ωB97M-V/SMD//B3LYP-D4 with no outer waters and a literature proton hydration energy run on the aqueous equilibrium [SbCl3(OH)]⁻ + H2O ⇌ [SbCl3(OH)2]²⁻ + H⁺ (remark: this method missed its lab check; the method's mean absolute error on like measurements is 4.1 log units) finished: pKa at 25 °C = 7.2, standard Gibbs energy of reaction at 25 °C = 41.0 kJ/mol
r2SCAN run on Ga-Zn-O in the amorphous phase (Ga:Zn at. ratio 1:1), O atom (bonded to 2 Ga and 1 Zn; 2.74 Å from the defect) at an O vacancy holding two H (charge +2; as one H on metal and a hydroxyl; the missing O was bonded to 2 Ga and 2 Zn; nearest metals Ga at 1.8 Å, Zn at 2.6 Å, Zn at 2.9 Å, Ga at 3.0 Å and Zn at 3.1 Å) (remark: not checked against measurements; a learned potential made the glass; without the cell's charged background, about 0.2 eV higher per unit of positive charge; with the core hole its sign may differ) finished: initial-state O 1s binding-energy shift (relative to its element's mean in the defect-free film) = 0.37 eV, initial-state O 1s binding-energy shift (relative to the same atom without the defect) = 0.00 eV
PBEsol run on orthorhombic BaAl2Si2 [Pnma, no. 62], r2SCAN cell and atomic positions, with c > a > b finished: mean Fermi velocity = 4.50 ×10⁵ m/s
rev-vdW-DF2 run on W in place of one Mo atom 0.7 Å below the Mo(111) surface (remark: this method missed its lab check on pure metals) finished: substitution energy (W taken from solid W, Mo returned to solid Mo) = 0.10 eV, segregation energy (from the like site 5.2 Å deep, negative if this site is favored) = 0.09 eV
PBEsol run on anatase-type TiO2, (112) epitaxial film at a biaxial misfit strain of +3%, C2/c phase (remark: not checked against measurements) finished: strain energy relative to the stress-free cell = 42.4 meV per formula unit, mean in-plane stress (positive if tensile) = 6.6 GPa
ωB97X-D3(BJ) run on transition state of the gas-phase reaction HfCp2Cl2 + Si(OH)(NH2)3 → Hf(OSi(NH2)3)CpCl2 + CpH, singlet path; second reactant: a molecular model of a silanol on nitride; surface modeled: silicon nitride (remark: another of the model's groups binds in the highest saddle, which may lie too low) finished: H-C distance (forming bond) = 1.31 Å, H-C Mayer bond order (forming bond) = 0.55
HSE06 run on monoclinic ZrO2 [P21/c], interstitial Zr, in its lowest form at each charge (remark: a doubtful state; the supercell may bias an open shell's anisotropy; not checked against measurements) finished: transition level above the valence band top at a hydrostatic volume change of -1.5% (+4/+3) = 2.904 eV, transition level above the valence band top at a hydrostatic volume change of +1.5% (+4/+3) = 3.004 eV, transition level above the valence band top at -2% biaxial strain in the (001) plane (+4/+3) = 3.022 eV, transition level above the valence band top at +2% biaxial strain in the (001) plane (+4/+3) = 2.971 eV, transition level above the valence band top at -1% strain under uniaxial stress along [100] (+4/+3) = 2.952 eV, transition level above the valence band top at +1% strain under uniaxial stress along [100] (+4/+3) = 2.933 eV
transition-state theory on optB88-vdW//r2SCAN+rVV10 run on bare TiN(100), reaction Ru(EtCp)2 → C14H17Ru* + H* (by C-H scission, on the surface's metal atoms; Ru(EtCp)2 = bis(ethylcyclopentadienyl)ruthenium) at a full inhibitor layer of hexanethiol (bound by HexSH → C6H13S* + ½ H2; 5.6 per nm²), less one molecule per cell,, 1.78 nm² cell, gas at 10 Pa (remark: not checked against measurements; from a constrained structure, not a true saddle; with estimated vibrations) finished: Arrhenius activation energy of the reaction from the adsorbed state (250 °C) = 3.17 eV, log10 of the rate constant of the reaction from the adsorbed state in s⁻¹ (250 °C) = -17.1, log10 of the reaction probability per collision (250 °C) = -27.8
r2SCAN+rVV10 run on GaEt3 adsorbed on Si0.5Ge0.5(100)-(2×1), with one H on each dimer atom, adsorbed as the whole molecule, 0.82 per square nanometre (remark: not checked against measurements; one random arrangement of the alloy) finished: adsorption energy (negative if bound) = -0.66 eV
PBE0-D3(BJ) run on gas-phase reaction Sb(OH)2 → Sb(OH) + OH (remark: not checked against measurements) finished: bond dissociation enthalpy at 298 K = 325.3 kJ/mol, reaction entropy at 298 K and 1 bar = 127 J/(mol K)
PBEsol ΔSCF on r2SCAN+rVV10 geometries run on amorphous HfO2 bearing 6.7 OH groups per square nanometer, surface Hf atom (bonded to 7 O; 2.6 Å below the adsorbate-free surface's top heavy atom) beside intact adsorbed Hf(NMe2)4, adsorbate coverage of 0.84 per nm² (remark: its lab check passed, but had no case like this; one small patch, and a learned potential made the glass; its calibration, in a metal, may not carry over; at best metastable, as a reacted form is lower; a bond of the surface opens; less sure for a transition metal in a compound) finished: core-level Hf 4f7/2 binding energy (from the vacuum level of the adsorbate-free surface, calibrated to one measured line) = 20.69 eV
harmonic transition-state theory on optB88-vdW//rev-vdW-DF2 run on the reaction CH3O* → CH3* + O* on W(110) (remark: the same calculation in rev-vdW-DF2 missed its lab check on barriers) finished: log10 of the forward rate constant in s⁻¹ (200 °C) = 2.8, log10 of the forward rate constant in s⁻¹ (300 °C) = 4.8, log10 of the forward rate constant in s⁻¹ (400 °C) = 6.1, log10 of the backward rate constant in s⁻¹ (300 °C, per site at unit coverages) = -9.4
ωB97X-D3(BJ) run on gaseous GeH3(NH2), name: aminogermane finished: Hirshfeld charge on the Ge atom = 0.33 e, least positive Hirshfeld charge on one lone H on the central Ge = -0.07 e, most positive Hirshfeld charge on one lone H on the central Ge = -0.06 e, Hirshfeld charge on the amido ligand = -0.13 e
transition-state theory on RPBE//r2SCAN+rVV10 run on otherwise clean GaN(10-10), reaction H2(g) + CH3* → H* + CH4(g) (exchange with a surface group; the molecule's H atom bonds to the surface group's C atom, and the rest of the molecule stays on the surface) at a surface Ga atom, a neighbouring N bears H, 1.32 nm² cell (remark: not checked against measurements) finished: log10 of the rate of crossing the barrier in s⁻¹ (from the gas at 1 Torr, per free site, 700 °C) = -3.6, log10 of the rate of crossing the barrier in s⁻¹ (from the gas at 1 Torr, per free site, 900 °C) = -2.4, log10 of the rate of crossing the barrier in s⁻¹ (from the gas at 1 Torr, per free site, 1100 °C) = -1.6
rev-vdW-DF2//r2SCAN+rVV10 run on Si(100)-(2×1), with one OH and one H on each dimer, and every OH on the same side of the row, reaction O-H* + O-AlCl2* → (O)2AlCl* + HCl (later ligand exchange; following O-H* + AlCl3 → O-AlCl2* + HCl; the grafted Al is bonded to one O and one OH of the surface), 1.18 nm² cell (remark: not checked against measurements) finished: reaction energy (to the separated products) = 1.41 eV, reaction energy (to the adsorbed products, before desorption) = 0.87 eV, desorption energy of the gaseous product = 0.54 eV
r2SCAN+rVV10 run on amorphous InGaZnO4 with 6.9 OH per nm², surface O atom (bonded to Ga, and to Si of the adsorbate; 0.4 Å below the adsorbate-free surface's top heavy atom; one of 2 alike) beside the adsorbed product of the step O-H* + O-SiHCl2* → (O)2SiHCl* + HCl (earlier: SiHCl3 binds at O-H and loses Cl as HCl), coverage 0.86 per nm² (remark: one small patch, and a learned potential made the glass; the surface is metastable, as it has a lower form; the product may have lower forms) finished: bond length O-Ga = 1.83 Å, bond length O-Si (to the adsorbate) = 1.61 Å
r2SCAN+rVV10 run on H2S adsorption on SH- and H-covered Ge(100)-2×1, one SH and one H per dimer, all SH on the same side of the row, adsorbed as the whole molecule, 0.78 per square nanometre (remark: not checked against measurements) finished: adsorption energy (negative if bound) = -0.26 eV
r2SCAN-D4//PBE0-D3(BJ) run on gas-phase reaction Zr(iBu)Cl3 → ZrCl3 + iBu (remark: not checked against measurements) finished: bond dissociation enthalpy at 298 K = 267.2 kJ/mol
r2SCAN+rVV10 run on wurtzite GaN co-doped with Mg (16.7% of cation sites) and Hf (16.7% of cation sites), (0001)-oriented film at +2% biaxial strain, single Ga32Mg8Hf8N48 special quasirandom structure finished: density = 6.328 g/cm³, effective polar phonon frequency (perpendicular to c) = 507 cm-1, effective polar phonon frequency (along c) = 435 cm-1
HSE06 + a hydrogenic model with r2SCAN's band mass run on wurtzite ZnO [P63mc], interstitial Li (remark: a lower state may be missing; the host's gap may be too narrow; this method missed its lab check) finished: transition level above valence band (+1/0) = 2.51 eV, transition level below conduction band (+1/0) = 0.03 eV; vs lab value: ZnO (P63mc): defect level below the conduction band = 0.05 eV (for Li, donor, interstitial)
r2SCAN+rVV10 run on bare Cu(111) slab, reaction Zr(NMe2)4 → Zr(NMe2)3* + NMe2* (Zr(NMe2)4 = tetrakis(dimethylamido)zirconium) at a full inhibitor layer of acetylacetone (enol) (bound by Hacac → C5H7O2* + ½ H2; 2.7 per nm²), simulation cell cross-section 1.48 nm² (remark: not checked against measurements; a higher saddle may lie on the way; from a constrained structure, not a true saddle; the inhibitors move aside, over an unknown barrier) finished: transition-state energy (relative to the separated reactants) = 0.36 eV, activation barrier (from the adsorbed state) = 1.07 eV, shift of the transition-state energy by the inhibitor (inhibited less uninhibited surface, each at its best site) = 1.86 eV
transition-state theory on HSE06-D3(BJ)//r2SCAN+rVV10 run on Cu2O(100) with 5.6 bridging OH per nm² (a model of copper's native oxide), reaction [C5H7O2]* + Ru(tmm)(CO)3 → [C5H7O2]Ru(tmm)(CO)2* + CO (Ru(tmm)(CO)3 = tricarbonyl(trimethylenemethane)ruthenium) at a full inhibitor layer of acetylacetone (enol) (bound by Hacac + OH* → C5H7O2* + H2O; 2.8 per nm²), less one molecule per cell,, 1.43 nm² cell, gas at 10 Pa (remark: not checked against measurements; an unconfirmed saddle; with estimated vibrations) finished: log10 of the rate constant of the reaction from the adsorbed state in s⁻¹ (250 °C) = -10.3
transition-state theory on RPBE with r2SCAN+rVV10's prefactor run on one Ni atom adsorbed on the (0001) face of Ru whose fcc hollows are saturated with H (remark: the same calculation in r2SCAN+rVV10 missed its lab check on barriers) finished: rate per path of hopping in the easiest direction (25 °C) = 2.2e+06 s⁻¹, rate per path of hopping in the easiest direction (100 °C) = 3.8e+07 s⁻¹, rate per path of hopping in the easiest direction (250 °C) = 9.6e+08 s⁻¹, rate per path of hopping in the easiest direction (400 °C) = 5.7e+09 s⁻¹
optB88-vdW//rev-vdW-DF2 run on the reaction CHNH2* → NH2* + CH* on Co/Si-terminated CoSi2(110) (remark: the same calculation in rev-vdW-DF2 missed its lab check) finished: activation barrier from the adsorbed reactant = 1.13 eV
r2SCAN-D4/SMD//B3LYP-D4 run on aqueous cleavage of the Si-O bond of Si(OH)3-OH by two HF, associative route in 1 M pre-associated etchant with 3 extra explicit solvent waters (remark: this method missed its lab check) finished: Gibbs energy of the product complex relative to the separated reactants (25 °C) = -10.5 kJ/mol
PBE0-D3(BJ)//ωB97X-D3(BJ) run on bond scission in a free Mo(C2H4)(CO)5 molecule to form Mo(C2H4)(CO)4 and CO (remark: not checked against measurements) finished: bond dissociation energy at 0 K = 1.51 eV
r2SCAN+rVV10 run on PCl3(ads) on β-Si3N4(0001), surface termination 6.0 NH2/nm² + 6.0 NH/nm², adsorbed as the whole molecule, 0.67 per square nanometre (remark: not checked against measurements) finished: adsorption energy (negative if bound) = -0.80 eV
scalar-relativistic CCSD(T) run on isolated neutral He–Cs atom pair, head-on impact, CM-frame energies, lowest electronic state obtained (remark: not checked against measurements) finished: distance of closest approach (at 1000 eV) = 0.2943 Å
rev-vdW-DF2 with HSE06 band edges run on α-Al2O3 [R-3c], interstitial Au, with the pure elements as reservoirs (remark: a lower state may be missing; the guest may have taken a host atom's site; not checked against measurements) finished: formation energy with Fermi level in mid gap = 11.34 eV, most stable charge with Fermi level in mid gap = 1 e
PBE0-D3(BJ)//ωB97X-D3(BJ) run on gaseous TeCl, name: tellurium monochloride (remark: this method's mean absolute error is over its lab check's limit) finished: adiabatic electron affinity = 2.26 eV
HSE06 run on H interstitial in amorphous In-Ga-Zn-O (In:Ga:Zn = 2:3:1), 6-site average, local environment 1 In + 1 Ga (remark: a learned potential made the glass; probably too shallow; leaves out levels buried in the valence band) finished: filled Kohn-Sham level of H relative to the conduction band minimum (charge -1) = -2.24 eV
r2SCAN-D4//ωB97X-D3(BJ) run on gas-phase dissociative ionization e⁻ + AsHPh → AsH⁺ + Ph + 2 e⁻ (remark: not checked against measurements) finished: thermochemical threshold energy at 0 K = 12.76 eV